formula, system, functional, remark, "lg(k_rev/s⁻¹) at 300 °C, site-normalised, unit coverages"
the reaction Ru(C2H5)(Cp)* → Ru(Cp)* + C2H5* on Ru(10-11), -, harmonic transition-state theory on r2SCAN+rVV10//rev-vdW-DF2, "the same calculation in rev-vdW-DF2 missed its lab check on barriers; the barrier may be too low, as DFT didn't follow the whole path; the barrier may be far too high, as the path may not begin at the reactant's lowest pose", 3.5
the reaction Rh(chd)* → Rh(cyclo[CH2CHCHCHCHCH])* + H* on Rh(100), "chd: 1,3-cyclohexadiene", harmonic transition-state theory on RPBE//rev-vdW-DF2, a bond is so stretched that an adsorbate may be little more than its pieces, 4.6
surface reaction AlH2(ads) + NiCl2(ads) → AlH2Cl(ads) + NiCl(ads) on Al-terminated NiAl(100), -, harmonic transition-state theory on r2SCAN+rVV10//rev-vdW-DF2, the same calculation in rev-vdW-DF2 missed its lab check on barriers; a lower minimum than the products' lies just after the saddle, 10.0
the reaction SiI4* → SiI3* + I* on Ni/Si-terminated NiSi(010) (axes b < a < c), -, harmonic transition-state theory on r2SCAN+rVV10//rev-vdW-DF2, the same calculation in rev-vdW-DF2 missed its lab check on barriers; an adsorbate has partly split; it probably has a faster way to split; an earlier saddle may be higher; a reactant or product has no intact minimum, 9.6
reaction SiH3SiH2* → SiH3* + SiH2* on Ru/Si-terminated CsCl-type RuSi(110) precovered with 8.2 Si per nm², cell cross-section 0.97 nm^2, harmonic transition-state theory on r2SCAN+rVV10//rev-vdW-DF2, the same calculation in rev-vdW-DF2 missed its lab check on clean surfaces' barriers; a pose with a barely broken bond is lower; an adsorbed state may be short-lived, 0.4
reaction CuI* → Cu* + I* on Al-terminated θ-CuAl2(001) precovered with 6.8 I per nm², cell cross-section 1.46 nm^2, harmonic transition-state theory on r2SCAN+rVV10//rev-vdW-DF2, "the same calculation in rev-vdW-DF2 missed its lab check on clean surfaces' barriers; the surface itself rearranges; an adsorbed atom has sunk below the surface; an adsorbed state may be short-lived; the saddle has no imaginary mode on a rigid slab; the saddle is mainly another motion than the bond's breaking; may be too fast, as any rise to the separated fragments isn't counted; a reactant or product has no intact minimum", 9.7
reaction PtO(MeCp)* → Pt(MeCp)* + O* on Pt(111), -, harmonic transition-state theory on rev-vdW-DF2, this method missed its lab check on barriers, 7.0
"SiH3CH3* → SiH2CH3* + H* on C-precovered, Si-terminated Mo3Si(110) (11.1 C/nm²)", cell cross-section 1.35 nm^2, harmonic transition-state theory on r2SCAN+rVV10//rev-vdW-DF2, the same calculation in rev-vdW-DF2 missed its lab check on clean surfaces' barriers; the surface itself rearranges; the layer rearranges into a lower form than its reference; the layer has a lower arrangement that the search missed; counts from the reactant's rearranged layer; may include a further rebuilding of the surface, 1.8
CoCl2(ad) → CoCl(ad) + Cl(ad) on Co/Si-terminated CoSi(100) precovered with CH3 at 6.8 × 10¹⁴ cm⁻², cell cross-section 1.17 nm^2, harmonic transition-state theory on r2SCAN+rVV10//rev-vdW-DF2, "the same calculation in rev-vdW-DF2 missed its lab check on clean surfaces' barriers; the energy of spin polarization is rev-vdW-DF2's; the layer rearranges into a higher form than its reference, and a lower one may exist; the barrier may be too high, as the path starts above the reactants' lowest state; the slab's lower magnetic state isn't used", 3.2
MoO(OH)I2* dissociation to MoO2I2* + H* at the (111) surface of molybdenum, -, harmonic transition-state theory on RPBE//rev-vdW-DF2, a bond is so stretched that an adsorbate may be little more than its pieces, -3.6
SiF2I2* → SiF2I* + I* on the Si/Ti-terminated C54-TiSi2(131) surface (lattice parameters a < b < c), -, harmonic transition-state theory on rev-vdW-DF2, "this method missed its lab check on barriers; it probably has a faster way to split; no saddle, as the path falls straight to the products; a reactant or product has no intact minimum", 1.5